Relaxed structures from a DFT study of Be on Al's site next to a vacancy of Al in AlN (P63mc)

They can include metastable forms and reference structures, such as a clean host or a free molecule. Learned potentials proposed many of the starting structures, and made any amorphous part.

A periodic cell (Al148BeN150, charge -1, net moment 1 μB), relaxed in r2SCAN:
299
Lattice="15.5355 0 0 -7.7677 13.4541 0 0 0 14.9367" pbc="T T T"
Al 0.013 1.794 0.016
Al 3.114 1.802 0.004
Al 6.217 1.796 0.003
Al 9.324 1.788 0.002
Al 12.421 1.781 0.018
Al -1.552 4.479 0
Al 1.563 4.497 0.003
Al 4.663 4.49 0.003
Al 7.764 4.489 0.002
Al 10.869 4.488 0.004
Al -3.11 7.177 0.001
Al 0.006 7.18 0
Al 3.125 7.205 0
Al 6.192 7.204 0
Al 9.309 7.177 0.002
Be 4.66 9.811 0.048
Al 7.694 9.84 0.023
Al -4.677 9.871 0.001
Al -1.55 9.865 0
Al 3.094 12.54 0.018
Al -6.194 12.587 0.023
Al -3.102 12.56 0.004
Al -0.005 12.556 0.003
N 0.014 1.807 1.913
N 3.111 1.797 1.906
N 6.216 1.794 1.904
N 9.321 1.794 1.903
N 12.418 1.806 1.912
N -1.554 4.487 1.904
N 1.558 4.489 1.905
N 4.663 4.482 1.904
N 7.768 4.483 1.903
N 10.871 4.489 1.905
N -3.109 7.176 1.903
N -0.001 7.176 1.902
N 3.107 7.168 1.903
N 6.214 7.167 1.905
N 9.32 7.174 1.903
N 4.659 9.848 1.86
N -4.663 9.868 1.903
N -1.556 9.867 1.902
N 1.549 9.868 1.901
N 7.767 9.859 1.912
N -6.201 12.567 1.911
N -3.104 12.559 1.904
N -0.004 12.559 1.904
N 3.097 12.562 1.905
N 6.218 12.565 2.087
Al 4.646 11.616 2.428
Al 1.556 0.903 2.501
Al 4.663 0.899 2.493
Al 7.769 0.897 2.491
Al 10.877 0.894 2.495
Al 13.983 0.922 2.47
Al 0.004 3.597 2.492
Al 3.109 3.591 2.492
Al 6.215 3.589 2.492
Al 9.32 3.587 2.491
Al 12.425 3.594 2.492
Al -1.553 6.281 2.489
Al 1.557 6.284 2.488
Al 4.66 6.28 2.486
Al 7.763 6.28 2.488
Al 10.872 6.281 2.492
Al -3.109 8.971 2.489
Al 0.004 8.971 2.485
Al 3.127 8.977 2.452
Al 6.187 8.977 2.461
Al 9.316 8.968 2.488
Al 7.786 11.649 2.474
Al -4.655 11.66 2.494
Al -1.552 11.659 2.492
Al 1.551 11.656 2.487
N 1.557 0.9 4.399
N 4.662 0.897 4.394
N 7.767 0.897 4.393
N 10.873 0.899 4.394
N 13.983 0.913 4.39
N 0.001 3.594 4.394
N 3.108 3.588 4.394
N 6.215 3.587 4.393
N 9.321 3.587 4.393
N 12.427 3.594 4.394
N -1.555 6.28 4.391
N 1.551 6.279 4.39
N 4.66 6.275 4.389
N 7.769 6.276 4.39
N 10.874 6.279 4.393
N -3.108 8.97 4.391
N -0.003 8.969 4.388
N 3.104 8.967 4.376
N 6.214 8.966 4.381
N 9.324 8.966 4.39
N -4.657 11.66 4.394
N -1.554 11.66 4.393
N 1.549 11.661 4.388
N 4.655 11.655 4.369
N 7.78 11.656 4.39
Al 6.211 12.557 4.941
Al 0 1.798 4.979
Al 3.109 1.796 4.983
Al 6.215 1.794 4.982
Al 9.322 1.793 4.981
Al 12.428 1.797 4.977
Al -1.554 4.487 4.981
Al 1.554 4.488 4.981
Al 4.661 4.487 4.98
Al 7.768 4.485 4.981
Al 10.873 4.486 4.982
Al -3.108 7.176 4.981
Al 0 7.177 4.978
Al 3.107 7.179 4.968
Al 6.213 7.177 4.969
Al 9.32 7.175 4.979
Al -4.662 9.865 4.98
Al -1.553 9.865 4.979
Al 1.557 9.863 4.966
Al 4.659 9.863 4.955
Al 7.764 9.862 4.967
Al -6.213 12.557 4.98
Al -3.105 12.557 4.982
Al 0.001 12.556 4.98
Al 3.11 12.553 4.965
N 0 1.795 6.88
N 3.109 1.795 6.882
N 6.214 1.793 6.882
N 9.32 1.794 6.881
N 12.427 1.795 6.878
N -1.555 4.486 6.882
N 1.553 4.485 6.881
N 4.661 4.484 6.881
N 7.768 4.484 6.882
N 10.874 4.485 6.883
N -3.108 7.175 6.882
N -0.001 7.175 6.88
N 3.106 7.173 6.871
N 6.214 7.172 6.871
N 9.32 7.175 6.881
N -4.661 9.865 6.88
N -1.555 9.865 6.881
N 1.551 9.865 6.87
N 4.659 9.865 6.863
N 7.768 9.865 6.871
N -6.214 12.557 6.881
N -3.107 12.557 6.882
N -0.001 12.557 6.88
N 3.106 12.556 6.869
N 6.213 12.557 6.857
Al 1.553 0.898 7.467
Al 4.661 0.897 7.472
Al 7.768 0.896 7.471
Al 10.875 0.893 7.465
Al 13.981 0.891 7.461
Al -0.001 3.588 7.471
Al 3.107 3.589 7.471
Al 6.214 3.588 7.471
Al 9.321 3.587 7.472
Al 12.428 3.586 7.471
Al -1.554 6.279 7.472
Al 1.555 6.28 7.469
Al 4.66 6.281 7.466
Al 7.765 6.279 7.469
Al 10.873 6.279 7.472
Al -3.108 8.969 7.472
Al 0.002 8.97 7.469
Al 3.106 8.969 7.456
Al 6.212 8.968 7.453
Al 9.318 8.97 7.468
Al -4.662 11.659 7.469
Al -1.553 11.659 7.471
Al 1.555 11.657 7.463
Al 4.662 11.658 7.451
Al 7.761 11.66 7.459
N 6.213 8.965 9.347
N 1.554 0.898 9.364
N 4.66 0.896 9.371
N 7.768 0.896 9.37
N 10.874 0.893 9.364
N 13.981 0.891 9.363
N -0.001 3.587 9.37
N 3.106 3.588 9.37
N 6.214 3.587 9.371
N 9.321 3.586 9.372
N 12.428 3.586 9.37
N -1.555 6.277 9.373
N 1.553 6.278 9.369
N 4.659 6.279 9.366
N 7.765 6.278 9.369
N 10.873 6.278 9.372
N -3.11 8.969 9.373
N 0 8.969 9.369
N 3.102 8.966 9.351
N 9.318 8.969 9.367
N -4.661 11.658 9.368
N -1.555 11.659 9.37
N 1.553 11.657 9.364
N 4.659 11.657 9.351
N 7.762 11.659 9.364
Al 4.659 9.859 9.941
Al -0.003 1.79 9.959
Al 3.105 1.794 9.96
Al 6.215 1.793 9.961
Al 9.324 1.79 9.962
Al 12.429 1.788 9.96
Al -1.554 4.482 9.965
Al 1.552 4.485 9.962
Al 4.66 4.488 9.96
Al 7.767 4.486 9.962
Al 10.875 4.483 9.963
Al -3.109 7.175 9.963
Al 0.001 7.175 9.962
Al 3.107 7.18 9.963
Al 6.211 7.181 9.964
Al 9.317 7.177 9.962
Al -4.666 9.865 9.963
Al -1.553 9.864 9.962
Al 1.559 9.862 9.963
Al 7.756 9.861 9.957
Al -6.218 12.557 9.951
Al -3.109 12.556 9.961
Al 0.002 12.554 9.959
Al 3.11 12.551 9.955
Al 6.205 12.551 9.961
N 4.659 9.851 11.816
N -6.217 12.561 11.845
N 0 1.787 11.853
N 3.108 1.794 11.859
N 6.215 1.793 11.86
N 9.324 1.79 11.862
N 12.427 1.787 11.854
N -1.555 4.481 11.864
N 1.552 4.485 11.861
N 4.661 4.484 11.858
N 7.768 4.485 11.861
N 10.875 4.483 11.862
N -3.109 7.175 11.863
N -0.001 7.175 11.861
N 3.107 7.179 11.858
N 6.211 7.179 11.86
N 9.318 7.177 11.861
N -4.669 9.867 11.864
N -1.555 9.864 11.862
N 1.559 9.863 11.86
N 7.752 9.861 11.85
N 3.109 12.55 11.85
N 6.198 12.545 11.868
N -3.11 12.557 11.86
N -0.001 12.555 11.857
Al 1.55 0.896 12.449
Al 4.66 0.897 12.45
Al 7.769 0.894 12.45
Al -1.554 11.659 12.449
Al 7.753 11.661 12.43
Al 10.881 0.883 12.45
Al 13.981 0.876 12.474
Al 0 3.579 12.456
Al 3.107 3.59 12.45
Al 6.214 3.589 12.45
Al 9.321 3.585 12.451
Al 12.429 3.576 12.456
Al -1.553 6.276 12.453
Al 1.559 6.283 12.454
Al 4.659 6.283 12.452
Al 7.759 6.284 12.454
Al 10.87 6.279 12.451
Al -3.112 8.971 12.453
Al 0.008 8.97 12.455
Al 3.129 8.979 12.486
Al 6.186 8.979 12.491
Al 9.302 8.975 12.455
Al 4.659 11.619 12.456
Al -4.67 11.663 12.45
Al 1.558 11.656 12.451
N 1.568 0.908 14.35
N 7.766 0.897 14.35
N 13.99 1.053 14.322
N 3.112 3.591 14.35
N 6.214 3.587 14.35
N 4.659 6.271 14.348
N 4.434 11.404 14.313
N 7.945 11.566 14.293
N -1.557 11.66 14.348
N 1.533 11.662 14.347
N 4.665 0.9 14.351
N 10.875 0.881 14.352
N 0.015 3.602 14.354
N 9.318 3.585 14.351
N 12.417 3.593 14.355
N -1.555 6.28 14.352
N 1.561 6.287 14.351
N 7.758 6.281 14.353
N 10.869 6.283 14.351
N -3.114 8.973 14.352
N 0.004 8.973 14.352
N 3.136 8.98 14.365
N 6.158 8.98 14.371
N 9.303 8.971 14.354
N -4.651 11.667 14.351
Al 1.592 9.864 14.934

A periodic cell (Al148BeN150, charge -2), relaxed in r2SCAN:
299
Lattice="15.5355 0 0 -7.7677 13.4541 0 0 0 14.9367" pbc="T T T"
Al 3.104 1.802 0.004
Al 6.217 1.796 0.004
Al 9.333 1.787 0.002
Al 1.561 4.498 0.005
Al 4.662 4.491 0.004
Al 7.764 4.49 0.004
Al 10.87 4.489 0.005
Al -3.11 7.177 0.002
Al 0.007 7.18 0.001
Al 3.125 7.208 0.003
Al 6.192 7.208 0.004
Al 9.308 7.18 0.005
Al 7.693 9.842 0.034
Al -4.68 9.873 0.003
Al -1.55 9.867 0.002
Al 1.596 9.868 0
Al 3.113 12.545 0.024
Al -6.204 12.593 0.03
Al -3.105 12.561 0.005
Al 0.001 12.557 0.005
Be 4.662 9.822 0.057
N 0.01 1.802 1.905
N 3.11 1.795 1.906
N 6.215 1.794 1.906
N 9.322 1.793 1.904
N 12.421 1.801 1.904
N -1.554 4.487 1.901
N 1.558 4.489 1.907
N 4.662 4.482 1.906
N 7.768 4.483 1.905
N 10.87 4.489 1.907
N -3.109 7.177 1.904
N -0.001 7.176 1.903
N 3.106 7.168 1.905
N 6.214 7.167 1.908
N 9.321 7.173 1.906
N 4.657 9.846 1.864
N -4.662 9.867 1.906
N -1.556 9.867 1.904
N 1.549 9.868 1.904
N 7.77 9.854 1.918
N -6.202 12.562 1.915
N -3.104 12.558 1.906
N -0.003 12.558 1.905
N 3.1 12.558 1.909
N 6.221 12.537 2.126
Al 13.983 0.864 2.448
Al 4.685 11.631 2.438
Al 1.544 0.899 2.494
Al 4.66 0.898 2.492
Al 7.772 0.896 2.491
Al 10.889 0.89 2.487
Al 0 3.583 2.483
Al 3.106 3.589 2.491
Al 6.214 3.589 2.492
Al 9.323 3.585 2.49
Al 12.429 3.58 2.483
Al -1.553 6.277 2.487
Al 1.557 6.282 2.488
Al 4.66 6.282 2.488
Al 7.763 6.281 2.489
Al 10.872 6.279 2.492
Al -3.109 8.971 2.49
Al 0.005 8.971 2.486
Al 3.131 8.981 2.456
Al 6.186 8.984 2.465
Al 9.314 8.97 2.493
Al -4.662 11.661 2.495
Al -1.552 11.66 2.492
Al 1.56 11.658 2.488
Al 7.751 11.663 2.487
N 1.558 0.898 4.397
N 4.663 0.897 4.394
N 7.766 0.897 4.393
N 10.872 0.898 4.392
N 13.982 0.929 4.395
N 0.003 3.596 4.39
N 3.109 3.588 4.394
N 6.214 3.587 4.394
N 9.32 3.587 4.393
N 12.425 3.596 4.389
N -1.555 6.28 4.39
N 1.55 6.278 4.392
N 4.659 6.274 4.391
N 7.769 6.274 4.393
N 10.875 6.279 4.394
N -3.106 8.968 4.393
N -0.004 8.968 4.39
N 3.099 8.96 4.38
N 6.214 8.964 4.387
N 9.329 8.96 4.395
N 4.628 11.637 4.395
N 7.806 11.638 4.413
N -4.65 11.658 4.396
N -1.554 11.659 4.394
N 1.543 11.659 4.39
Al 6.211 12.552 4.871
Al -0.006 1.796 4.971
Al 3.106 1.794 4.979
Al 6.215 1.794 4.981
Al 9.325 1.791 4.977
Al 12.432 1.795 4.969
Al -1.554 4.483 4.973
Al 1.552 4.486 4.977
Al 4.66 4.486 4.98
Al 7.768 4.484 4.981
Al 10.875 4.484 4.978
Al -3.107 7.175 4.98
Al -0.001 7.175 4.977
Al 3.105 7.178 4.969
Al 6.213 7.178 4.97
Al 9.321 7.173 4.981
Al -4.662 9.865 4.98
Al -1.553 9.865 4.98
Al 1.557 9.863 4.967
Al 4.654 9.862 4.962
Al 7.768 9.86 4.973
Al 3.108 12.549 4.967
Al -6.211 12.553 4.982
Al -3.105 12.557 4.982
Al 0.001 12.556 4.98
N 6.214 12.556 6.831
N 0.004 1.798 6.875
N 3.111 1.796 6.88
N 6.214 1.794 6.883
N 9.317 1.795 6.879
N 12.423 1.798 6.874
N -1.555 4.487 6.876
N 1.554 4.486 6.879
N 4.661 4.483 6.882
N 7.767 4.483 6.883
N 10.873 4.486 6.88
N -3.108 7.175 6.883
N -0.002 7.175 6.881
N 3.105 7.171 6.874
N 6.214 7.168 6.873
N 9.321 7.172 6.883
N -4.66 9.865 6.882
N -1.555 9.866 6.883
N 1.55 9.865 6.872
N 4.658 9.857 6.87
N 7.769 9.857 6.878
N -6.207 12.559 6.884
N -3.105 12.557 6.883
N -0.003 12.557 6.882
N 3.099 12.558 6.873
Al 13.981 0.885 7.439
Al 4.668 11.662 7.433
Al 7.756 11.663 7.441
Al 1.553 0.899 7.462
Al 4.66 0.897 7.471
Al 7.769 0.896 7.471
Al 10.875 0.894 7.461
Al -0.001 3.587 7.466
Al 3.106 3.589 7.47
Al 6.214 3.588 7.472
Al 9.322 3.586 7.471
Al 12.429 3.585 7.466
Al -1.554 6.277 7.471
Al 1.554 6.279 7.469
Al 4.66 6.281 7.467
Al 7.765 6.279 7.47
Al 10.873 6.277 7.472
Al -3.108 8.969 7.473
Al 0.002 8.97 7.47
Al 3.106 8.968 7.459
Al 6.212 8.966 7.456
Al 9.318 8.969 7.469
Al -4.661 11.66 7.47
Al -1.553 11.66 7.472
Al 1.556 11.658 7.465
N 13.981 0.893 9.345
N 6.213 8.964 9.349
N 4.66 11.66 9.34
N 1.557 0.899 9.357
N 4.661 0.897 9.371
N 7.767 0.897 9.371
N 10.871 0.895 9.358
N -0.001 3.591 9.363
N 3.107 3.589 9.369
N 6.214 3.588 9.372
N 9.32 3.587 9.371
N 12.428 3.59 9.363
N -1.555 6.278 9.372
N 1.553 6.279 9.369
N 4.659 6.28 9.368
N 7.765 6.279 9.371
N 10.873 6.279 9.373
N -3.109 8.969 9.374
N 0 8.969 9.371
N 3.101 8.966 9.354
N 9.32 8.969 9.369
N -4.659 11.658 9.368
N -1.554 11.659 9.372
N 1.552 11.657 9.365
N 7.762 11.661 9.352
Al 4.66 9.865 9.939
Al -6.22 12.559 9.944
Al -0.005 1.79 9.951
Al 3.103 1.794 9.961
Al 6.215 1.794 9.963
Al 9.326 1.79 9.962
Al 12.43 1.788 9.951
Al -1.554 4.48 9.964
Al 1.55 4.485 9.963
Al 4.659 4.488 9.962
Al 7.768 4.487 9.964
Al 10.877 4.482 9.964
Al -3.108 7.174 9.965
Al 0.001 7.175 9.964
Al 3.107 7.182 9.965
Al 6.211 7.183 9.966
Al 9.318 7.178 9.964
Al -4.666 9.867 9.965
Al -1.553 9.865 9.965
Al 1.56 9.864 9.966
Al 7.756 9.866 9.951
Al -3.109 12.557 9.963
Al 0.004 12.555 9.961
Al 3.113 12.553 9.951
Al 6.205 12.558 9.953
N 0.007 1.794 11.833
N 12.418 1.793 11.834
N 4.661 9.857 11.814
N 7.752 9.864 11.844
N -6.215 12.563 11.837
N 3.111 12.552 11.845
N 3.109 1.796 11.858
N 6.215 1.794 11.862
N 9.322 1.792 11.861
N -1.555 4.482 11.862
N 1.553 4.488 11.859
N 4.661 4.486 11.859
N 7.767 4.487 11.862
N 10.874 4.486 11.86
N -3.109 7.177 11.864
N -0.001 7.177 11.862
N 3.108 7.181 11.86
N 6.211 7.181 11.862
N 9.317 7.179 11.862
N -4.668 9.868 11.865
N -1.554 9.866 11.864
N 1.56 9.866 11.862
N -3.109 12.558 11.861
N 0 12.557 11.859
N 6.2 12.554 11.854
Al 1.543 0.899 12.447
Al 10.888 0.887 12.45
Al 7.749 11.67 12.421
Al 4.658 0.899 12.452
Al 7.771 0.896 12.453
Al 13.979 0.895 12.497
Al -0.002 3.575 12.461
Al 3.105 3.591 12.451
Al 6.213 3.59 12.452
Al 9.323 3.586 12.453
Al 12.429 3.572 12.461
Al -1.553 6.275 12.455
Al 1.559 6.284 12.457
Al 4.659 6.285 12.455
Al 7.759 6.286 12.457
Al 10.87 6.279 12.454
Al -3.113 8.972 12.456
Al 0.009 8.972 12.458
Al 3.133 8.984 12.489
Al 6.187 8.985 12.492
Al 9.299 8.979 12.457
Al 4.669 11.632 12.459
Al -4.673 11.667 12.452
Al -1.553 11.661 12.452
Al 1.564 11.661 12.455
N 1.564 0.91 14.345
N 10.876 0.885 14.348
N 13.986 1.058 14.294
N 4.439 11.405 14.31
N 7.962 11.55 14.278
N 1.538 11.666 14.349
N 4.663 0.901 14.353
N 7.767 0.899 14.352
N 0.023 3.615 14.354
N 3.114 3.593 14.35
N 6.214 3.588 14.351
N 9.316 3.588 14.352
N 12.406 3.61 14.355
N -1.554 6.284 14.353
N 1.564 6.292 14.353
N 4.659 6.272 14.35
N 7.757 6.282 14.355
N 10.865 6.288 14.352
N -3.114 8.975 14.354
N 0.005 8.976 14.355
N 3.135 8.98 14.366
N 6.16 8.98 14.372
N 9.303 8.971 14.356
N -4.653 11.67 14.352
N -1.556 11.663 14.351
Al -0.029 1.782 14.932
Al 12.46 1.771 14.932
Al -1.553 4.474 14.932
